Simulation summary

| Compound | Space group | Method | Result |
|---|---|---|---|
| Al13Ca7 | P-3m1 | DFT-r2SCAN | worst-axis ρ_0λ 45.3 ×10⁻¹⁶ Ω m² |
| Ni2NbP2 | P-3m1 | DFT-r2SCAN | worst-axis ρ_0λ 11.4 ×10⁻¹⁶ Ω m² |
| Hf2TiNi2Pt2As4 | Pm | DFT-r2SCAN | worst-axis ρ_0λ 188 ×10⁻¹⁶ Ω m² |
| Sn2CuPd4La | R-3m | DFT-r2SCAN | worst-axis ρ_0λ 30.0 ×10⁻¹⁶ Ω m² |
| PtNi2 | Pm | DFT-r2SCAN | worst-axis ρ_0λ 9.21 ×10⁻¹⁶ Ω m²; spin polarization of the current 33 % |
| Al2AgLa6 | Immm | DFT-r2SCAN | worst-axis ρ_0λ 51.9 ×10⁻¹⁶ Ω m² |
| ZnPtPdTi | I-4m2 | DFT-r2SCAN | worst-axis ρ_0λ 87.6 ×10⁻¹⁶ Ω m² |
| GaAu4Cu2Sb | R-3m | DFT-r2SCAN | worst-axis ρ_0λ 15.0 ×10⁻¹⁶ Ω m² |
| Ni12Nd2P7 | P-6 | DFT-r2SCAN | worst-axis ρ_0λ 56.3 ×10⁻¹⁶ Ω m² |
| Nb2MnSi2 | C2/m | DFT-r2SCAN | worst-axis ρ_0λ 38.2 ×10⁻¹⁶ Ω m² |
| Cr4MgS8 | R3m | DFT-r2SCAN | worst-axis ρ_0λ 243 ×10⁻¹⁶ Ω m²; spin polarization of the current 100 % |
| Zr3Pt3ZnAl2 | Amm2 | DFT-r2SCAN | worst-axis ρ_0λ 79.6 ×10⁻¹⁶ Ω m² |
| ZnCuRh14 | P4/mmm | DFT-r2SCAN | worst-axis ρ_0λ 10.2 ×10⁻¹⁶ Ω m² |
| Au2Pd2Ca3Ge4 | Immm | DFT-r2SCAN | worst-axis ρ_0λ 27.1 ×10⁻¹⁶ Ω m² |
| Ti8C3N4 | C2/m | DFT-r2SCAN | worst-axis ρ_0λ 20.3 ×10⁻¹⁶ Ω m² |
| La2Rh4AuSb3 | P-4m2 | DFT-r2SCAN | worst-axis ρ_0λ 58.3 ×10⁻¹⁶ Ω m² |
| Ga3Ir2Sr3 | Cmcm | DFT-r2SCAN | worst-axis ρ_0λ 74.6 ×10⁻¹⁶ Ω m² |
| Ga4PtRhSr2 | Amm2 | DFT-r2SCAN | worst-axis ρ_0λ 25.2 ×10⁻¹⁶ Ω m² |
| La5Ag4Ga | P4/mmm | DFT-r2SCAN | worst-axis ρ_0λ 21.5 ×10⁻¹⁶ Ω m²; spin polarization of the current -8 % |
| Al2Co3Ti | Cmmm | DFT-r2SCAN | worst-axis ρ_0λ 113 ×10⁻¹⁶ Ω m² |
| BiGaAu2 | R-3m | DFT-r2SCAN | worst-axis ρ_0λ 10.0 ×10⁻¹⁶ Ω m² |
| AlGa2Ca8 | Immm | DFT-r2SCAN | worst-axis ρ_0λ 82.2 ×10⁻¹⁶ Ω m²; spin polarization of the current 13 % |
| SnMgTh | I4/mmm | DFT-r2SCAN | worst-axis ρ_0λ 54.4 ×10⁻¹⁶ Ω m² |
| Ba5GeBr5 | C2/m | r2SCAN+rVV10 | worst-axis ρ_0λ 75.8 ×10⁻¹⁶ Ω m² |
| BaCu2Si | Cmcm | DFT-r2SCAN | worst-axis ρ_0λ 43.6 ×10⁻¹⁶ Ω m² |
| Al2Ga12Zn5 | C2/m | DFT-r2SCAN | worst-axis ρ_0λ 19.1 ×10⁻¹⁶ Ω m² |
| Cu5PtSc6 | Cmmm | DFT-r2SCAN | worst-axis ρ_0λ 16.2 ×10⁻¹⁶ Ω m² |
| AuPt2Ge4 | C2/m | DFT-r2SCAN | worst-axis ρ_0λ 29.4 ×10⁻¹⁶ Ω m² |
| AlAu6Ag | P4/mmm | DFT-r2SCAN | worst-axis ρ_0λ 10.3 ×10⁻¹⁶ Ω m² |
| TaVSn | I4mm | DFT-r2SCAN | worst-axis ρ_0λ 19.9 ×10⁻¹⁶ Ω m² |
| La6RhIr | P-31c | DFT-r2SCAN | worst-axis ρ_0λ 35.8 ×10⁻¹⁶ Ω m² |
| Mg12Zn2In5 | C2/m | DFT-r2SCAN | worst-axis ρ_0λ 23.0 ×10⁻¹⁶ Ω m² |